Q: What does r²SCAN give for barium iridium zinc oxide (Ba2IrZnO6) in Fm-3m, no. 225 ((001) in-plane biaxial strain of +2%) (remark: not the ground state)?
A: The lowest optical-branch frequency at the BZ center (negative for an imaginary mode) is 95.87 cm⁻¹.

Q: What does HSE03 give for yttrium silver germanide (Y2AgGe) in Amm2, no. 38?
A: The V/N is 24.3 Å³/atom.

Task: estimate the r²SCAN result for In5AlP4Sb2 in P3m1, no. 156 (under uniaxial strain of +1.5% in the [1-100] direction).
Answer: V/N 27.9 Å³/atom

Q: What does HSE06 give for molybdenum silicide (Mo2Si) in I4/mcm, no. 140 (+3.6% [100]/[001] shear strain)?
A: The calculated electronic band gap is 0.00 eV.

Task: estimate the PBEsol result for titanium niobium vanadium nitride (TiNbV2N4) in P3m1, no. 156 (remark: without LO-TO splitting).
Answer: highest Γ-point phonon frequency 690 cm⁻¹

Q: What does PET-OMat-S (machine-learned potential) give for CdBi2Te2Se2 in C2?
A: The V/N is 33.1 Å³/atom.

Q: What does r²SCAN give for intermetallic Hf4PdAg in Cmmm, no. 65?
A: The density of states within about 0.2 eV of the Fermi energy is 0.499 states/eV per atom.

Task: estimate the PBEsol result for Ta3Ge2Sn in P3m1, no. 156.
Answer: density of states within about 0.4 eV of the Fermi energy 0.729 states/eV per atom